DFT results

Within GGA-PBEsol, LiNbP2 [R-3m] is found to have a formation energy from the elements of -0.60 eV atom⁻¹.

Within AM05, BaSr2Hf3O9 [P4/mmm] is found to have a formation energy from the elements of -3.54 eV atom⁻¹.

ordered CoSe0.5S0.5 [No. 187] was studied in GGA-PBE, where its formation energy from the elements equals -0.18 eV atom⁻¹.

Within MACE-MPA-0 (machine-learned potential), ZrSrO2Se [No. 123] is found to have a formation energy from the elements of -2.59 eV atom⁻¹.

Within SevenNet-l3i5 (machine-learned potential), SnAgF6 [No. 2] is found to have a formation energy from the elements of -2.00 eV atom⁻¹.

ZnSrF4 [No. 123] was studied in PBE+D3(BJ) (remark: doubtful: it includes the strain energy of another functional's geometry), where its formation energy from the elements equals -2.97 eV atom⁻¹.

IrLaKO4 [No. 107] was studied in GGA-PBEsol, where its formation energy from the elements equals -1.92 eV atom⁻¹.

Within GGA-PBEsol, Pb2ZrTiO6 [P21/c] is found to have a formation energy from the elements of -2.43 eV atom⁻¹.